ordered W0.5Mo0.5N (P3m1); PET-OMat-S (machine-learned potential); enthalpy of formation -0.22 eV atom⁻¹
Mg2ZnCl6 (C2/m); MACE-MPA-0+D3(BJ) (machine-learned potential); enthalpy of formation -1.82 eV atom⁻¹
Ni2PBr (P-4m2); PBEsol; enthalpy of formation -0.11 eV atom⁻¹
TaSiC2 (P3m1), ordered P3m1 structure with 12% unlike-atom pairs; RPBE (remark: doubtful: it includes the strain energy of another functional's geometry); enthalpy of formation -0.07 eV atom⁻¹
CoPtPd2Si4 (Pm); MACE-MPA-0 (machine-learned potential); enthalpy of formation -0.58 eV atom⁻¹
ordered InP0.25As0.75 (Pmm2); PBE; enthalpy of formation -0.23 eV atom⁻¹
BaPbHf2O6 (Pmm2); SCAN; enthalpy of formation -3.31 eV atom⁻¹
MgRuP2 (R3m); PBEsol; enthalpy of formation -0.06 eV atom⁻¹
FeNiSbI (P3m1); PBEsol; enthalpy of formation 0.10 eV atom⁻¹
Mn2SbBi (P-6m2); PET-OMat-S (machine-learned potential); enthalpy of formation 0.09 eV atom⁻¹
Ga2InAlP4 (P3m1); MACE-MPA-0 (machine-learned potential); enthalpy of formation -0.40 eV atom⁻¹
CHf3O8 (R3m); MACE-MPA-0 (machine-learned potential); enthalpy of formation -2.67 eV atom⁻¹
TiSiO4 (P-3m1); RPBE; enthalpy of formation -2.75 eV atom⁻¹
SrSnO3 (Imma); r2SCAN+D3(BJ) (remark: doubtful: it includes the strain energy of another functional's geometry); enthalpy of formation -2.58 eV atom⁻¹
Sb6SSe4Te4, atomically thin sheet; r²SCAN; enthalpy of formation -0.19 eV atom⁻¹
rock-salt HfN (Fm-3m); PBEsol; enthalpy of formation -1.95 eV atom⁻¹ [experiment: formation enthalpy -88.2 kcal/mol (B1, 298 K)]
MgCdZn3S5 (R3m); PBE; enthalpy of formation -0.90 eV atom⁻¹
Pb2ZrRuO6 (P4/mmm); r²SCAN; enthalpy of formation -1.91 eV atom⁻¹
WMoCu5Ir (Amm2); r²SCAN; enthalpy of formation 0.25 eV atom⁻¹
SnGe2SeTe2 (Cm); PBEsol (remark: doubtful: it includes the strain energy of another functional's geometry); enthalpy of formation -0.17 eV atom⁻¹
BiSbSe3 (R3m); PBEsol+D3; enthalpy of formation -0.35 eV atom⁻¹
Ba2SbNbTe6 (P-3m1); PBE (remark: doubtful: it includes the strain energy of another functional's geometry); enthalpy of formation -0.68 eV atom⁻¹
W2Co (Fmmm); PET-OMat-S (machine-learned potential); enthalpy of formation 0.09 eV atom⁻¹
CdHg2Zn2S5 (Imm2); MACE-MPA-0 (machine-learned potential); enthalpy of formation -0.49 eV atom⁻¹